Calculated properties

Within HSE06-D3(BJ)//r²SCAN+rVV10, the reaction O-H* + Hf(NMe2)4 → O-Hf(NMe2)3* + HNMe2 (Hf(NMe2)4 = tetrakis(dimethylamido)hafnium) at a full inhibitor layer of (dimethylamino)trimethylsilane (bound by SiMe3(NMe2) + H* → SiC3H9* + C2H7N; 2.5 per nm²), less one molecule per cell, on amorphous HfO2 with 6.7×10¹⁴ OH/cm² (1.19 nm² of surface per supercell) (remark: not checked against measurements; from a constrained structure, not a true saddle; one patch of a glass that a learned potential made) is found to have a transition-state energy (relative to the separated reactants) of -1.22 eV and a shift of the transition-state energy by the inhibitor (inhibited less uninhibited surface, each at its best site) of 0.84 eV.
Within DD-PBE0, an interstitial N2 molecule in amorphous In-Ga-Zn oxide (In:Ga:Zn = 4:1:1) (Fermi level at the conduction band minimum, against N2 gas) (remark: a learned potential made the glass; not checked against measurements; without dispersion) is found to have a standard deviation over sites beside voids of the formation energy (charge 0) of 0.33 eV.
Within rev-vdW-DF2, N2H4 on bare NiSi(010), Miller indices referred to the Pnma cell with b as the short axis (molecular adsorbate, areal density 0.89 nm⁻²) (remark: the thin slab distorts; the surface is metastable, as it has a lower form; at best metastable, as a reacted form is lower in r2SCAN+rVV10) is found to have a shortest bond from adsorbate N to surface Si of 1.97 Å.
Within r²SCAN+rVV10, a surface Ru atom (bonded to 6 Al and 4 Ru, and to Si of the adsorbate; 0.1 Å above the adsorbate-free surface's top heavy atom) beside intact adsorbed SiH3 on bare RuAl(110) surface (coverage = 1.00/nm2) (remark: partly dissociated, with a bond stretched by over 18%; at best metastable, as a reacted form is lower) is found to have a shortest bond length Ru-Al of 2.53 Å, a longest bond length Ru-Al of 2.66 Å, a shortest bond length Ru-Ru of 2.88 Å, a longest bond length Ru-Ru of 3.18 Å and a bond length Ru-Si (to the adsorbate) of 2.58 Å.
Within HSE06 on r²SCAN+rVV10 geometries, Si-doped m-Hf0.5Zr0.5O2 (P21/c), 6.25 cat% Si (epitaxially strained to the (111) plane of the polar phase at -1% biaxial strain, in its own lowest-energy orientation, single Hf15Zr15Si2O64 SQS) (remark: not checked against measurements; the monoclinic phase is strongly distorted) is found to have a computed band gap (counting any defect levels) of 5.77 eV.
the gas-phase ion-pair formation e⁻ + GeH3(SH) → GeH3⁺ + SH⁻ + e⁻ was studied in r²SCAN-D4//ωB97X-D3(BJ) (remark: not checked against measurements), where its thermochemical threshold energy at 0 K equals 9.14 eV.
An O atom (bonded to 2 Al at 1.75 to 1.83 Å and 1 Mo at 2.17 Å; bonded to the added Mo; 3.7 Å into the amorphous Al2O3 from the electrode's outer plane) at Mo on Al's site (1.9 Å into the amorphous Al2O3 from the electrode's outer plane) in a stack of metal-insulator-metal stack (amorphous Al2O3, Mo(110) electrodes, O excess of 6.2 atoms/nm²) was studied in LAK ΔSCF on r²SCAN geometries (remark: atoms' shifts narrowly missed their lab check; one small model of the interface; the stack has a lower, rebuilt form; includes a wider rearrangement of the stack; the shift's zero is unsure by a few tenths of an eV), where its core-level O 1s binding-energy shift (relative to the mean line 3 to 5.5 Å from the metal in the amorphous Al2O3 without the defect) equals -1.38 eV.
Within LC-ωPBE-D3(BJ)/SMD//B3LYP-D4, the aqueous cleavage of the Si-N bond of Si(NHSiH3)2(NH2)-NH2 (a cluster model of silicon nitride) by F⁻ (3 further explicit waters, etchant at 1 mol/L, associative path) (remark: this method missed its lab check; ωB97M-V's Si-N barriers are far below those from measured etch rates) is found to have a Gibbs energy barrier at 25 °C (largest rise from the reactants or any minimum reached first) of 69.4 kJ/mol and a log10 of the Eyring rate per bond in s⁻¹ (25 °C, 1 mol/L of etchant) of 0.6.
Within transition-state theory on optB88-vdW//r²SCAN+rVV10 (no better than guessing on published processes), the initial uptake of trichloro(cyclopentadienyl)hafnium after the inhibitor (dimethylamino)trimethylsilane (100 Pa; a layer with a one-molecule gap in each cell wherever it stays) on clean Ru(0001) compared with amorphous HfO2 with an OH density of 6.7 nm⁻² (P_prec = 10 Pa) (remark: r2SCAN+rVV10 missed its lab check on sticking probabilities; first steps on ideal surfaces, not a film's selectivity; one patch of a glass that a learned potential made; this approach missed its lab check on selectivity; uptake on HfO2 is rough; uptake on Ru(0001) may be too high) is found to have a log10 of the uptake rate on Ru(0001) over that on HfO2 (250 °C) of 3.3.
Within LDA, wurtzite-structure AlN with 8.33% of its cation sites occupied by Gd ((0001) film, +3% biaxial strain, one Al44Gd4N48 SQS) (remark: the same calculation in r2SCAN+rVV10 missed its lab check) is found to have an electromechanical coupling kt² of 19.6 %.
One impact of a neutral 25 eV He atom on bare W(100) (incident along the normal, on a line that passes 0.81 Å from W at the top and 1.67 Å from W 1.5 Å below the top, slab at 0 K, at the moment of the greatest force on the projectile) was studied in r²SCAN molecular dynamics (remark: one trajectory, not a mean), where its force on the projectile equals 69.6 eV/Å, its distance from the projectile to the nearest W atom equals 1.06 Å, its depth of the projectile (below the host's highest atom, negative above it) equals 0.79 Å and its kinetic energy of the projectile equals 0.29 eV.
Cl at the Σ7 symmetric tilt GB with (321) boundary plane and [-111] rotation axis in fcc Rh (solute coverage of one atom per 0.81 nm²) was studied in PBEsol (remark: the same calculation in r2SCAN missed its lab check), where its segregation energy from a substitutional site in bulk Rh (negative if bound) (most stable site) equals -1.63 eV.
Within r²SCAN+rVV10//rev-vdW-DF2, SiH* dissociation to H* + Si* over Si-terminated CoSi2(111) (remark: not checked against measurements) is found to have a reaction energy (each species adsorbed separately) of 0.19 eV.
an isolated neutral Cl–Cr atom pair (ΔE = E_pair − ΣE_atom, lowest electronic state identified) was studied in scalar-relativistic Hartree-Fock (remark: not checked against measurements), where its interaction energy (1.8 Å apart) equals -0.140 eV and its interaction energy (2 Å apart) equals -2.166 eV.
Within r²SCAN + Boltzmann transport with a constant mean free path, L12 ScPt3 (Pm-3m, no. 221) (crystal structure from r2SCAN) (remark: this method missed its lab check) is found to have an apparent carrier density from the size of the mean Hall coefficient at 295 K of 2.15 ×10²² cm⁻³ and a Hall mobility at 295 K per nm of mean free path of 2.86 cm²/(V s).
Within HSE06 (partly with r²SCAN force constants) + T-matrix and Boltzmann transport, beryllium on the aluminum site in aluminum nitride (defects of charge -1 at 1×10²⁰ cm⁻³, no scattering by free electrons or holes, mean over crystal directions) (remark: the same calculation in r2SCAN missed its lab check on dopants that give free carriers; the defect's scattering is probably a little low) is found to have a reduction of the lattice thermal conductivity at 300 K of 24 % and an added thermal resistivity at 300 K of 0.91 m K/kW.